DFT results

Within r2SCAN+rVV10, MgGe2N2 in P-3m1 is found to have a bulk modulus B0 of 56 GPa.

Within PBE, RbMnBr2Cl2 in R-3 is found to have a mass density of 3.20 g/cc, a signed distance to the hull of all other phases (positive above) of 20 meV per atom and a cohesive energy of the solid of 2.93 eV/atom.

Within r²SCAN, Be2(PO4)F in Cc is found to have a mass density of 2.71 g/cc and a cohesive energy of the solid of 5.73 eV/atom.

LiSc2Ge2 in P4/mbm was studied in r²SCAN, where its mass density equals 4.30 g/cc, its signed distance to the hull of all other phases (positive above) equals 70 meV per atom, its cohesive energy of the solid equals 4.21 eV/atom and its DOS at the Fermi level equals 0.63 per eV per atom.

ordered Mg0.5Zn0.5Mn in F-43m was studied in r²SCAN, where its heat of formation equals -0.04 eV/atom.

Within r²SCAN, AgBiHf2O6 in R3 is found to have a heat of formation of -2.56 eV/atom.

EuAlH5 in P2_1 was studied in r²SCAN, where its net spin moment equals 1.00 μ_B/atom.

Within r2SCAN+rVV10, RbI3 in Pnma is found to have an average volume per atom of 42.8 A^3/atom.

Within r²SCAN, NaCd4Sb3 in R-3m is found to have a heat of formation of -0.23 eV/atom.

Within r2SCAN+rVV10, AsHBrCl7 in P-1 is found to have a net spin moment of 0.00 μ_B/atom.

Within r2SCAN+rVV10, LuBiCl6 in Pmn2_1 is found to have a net spin moment of 0.00 μ_B/atom.

NbS2I2 in C2/m was studied in HSE06+D3, where its net spin moment equals 0.00 μ_B/atom.